Calculated properties

| Formula | Symmetry | System | Method | Remark | Result |
|---|---|---|---|---|---|
| baddeleyite-type HfO2 | - | bromine interstitial migration, path: the lowest for long-range travel within one plane, charge +1 | DFT (r2SCAN) | a rival form or path lies close; it may have changed its form; not checked against measurements | migration energy at +2% biaxial strain in the (001) plane 1.790 eV |
| the aqueous reaction HF + Zr(OH)3(NHZr(OH)3) → Zr(OH)3(NH2) + ZrF(OH)3 | - | undissociated molecules at 1 mol/L in pure water, no explicit solvent | DLPNO-CCSD(T)/CBS//B3LYP-D4 plus ωB97M-V/SMD solvation | checked against only a few measurements; the continuum hydrates HF too weakly | reaction Gibbs energy ΔrG at 25 °C -128.6 kJ/mol |
| single Bi atom on Se-deficient freestanding monolayer 1T-HfSe2, with a closest pair of Se atoms removed from the top and bottom surfaces | - | where it lands | r2SCAN+rVV10 | the spin state depends on the k-mesh | Hirshfeld spin moment of Bi 0.00 Bohr magnetons; total magnetic moment 1 Bohr magnetons |
| Cu(CO) + CO dissociation channel of the isolated Cu(CO)2 molecule | - | - | ωB97M-V//ωB97X-D3(BJ) | not checked against measurements | 0 K bond dissociation energy 1.00 eV |
| zinc-blende InP | F-43m | Si on In's site next to a vacancy of In, charge -2, Cs symmetry | PBEsol at r2SCAN's lattice | further local modes may be missing | Si–P separation averaged over 4 neighbours of the defect's silicon atom (64-site supercell, single-k-point sampling) 2.320 Å |
| the gas-phase ion-pair formation e⁻ + SiI2 → SiI⁺ + I⁻ + e⁻ | - | - | B2GP-PLYP-D3(BJ)//ωB97X-D3(BJ) | not checked against measurements | thermochemical threshold Eth(0 K) 7.08 eV |
| tetragonal P4mm PbTiO3(001) ferroelectric capacitor with Al(001) electrodes under short-circuit boundary conditions | - | 17 cation planes thick, ending in TiO2, fcc Al strained to fit the film, abrupt single-domain model | PBEsol on r2SCAN+rVV10 geometries | the same calculation in HSE06 missed its lab check; sensitive to the k-mesh; carriers spilled into the film in r2SCAN+rVV10, so barriers and fields reflect a pinned band edge, not the interface | n-type SBH (polarization away from the interface) -0.09 eV; electron injection barrier at the electrode to which the polarization points -0.27 eV; hole injection barrier at the electrode from which the polarization points away 1.72 eV; hole Schottky barrier height with polarization pointing toward the interface 1.90 eV |
| aqueous [MnCl(OH)(H2O)4] complex | - | octahedral, sextet | ωB97M-V/SMD//B3LYP-D4 with no outer waters | a structure keeps a stray imaginary mode | Mn-Cl bond order (Wiberg) 0.31; Mn-OH bond order (Wiberg) 0.25; lowest Mn–H2O bond order (Wiberg) 0.10; Mn–H₂O Wiberg bond order (highest value) 0.13 |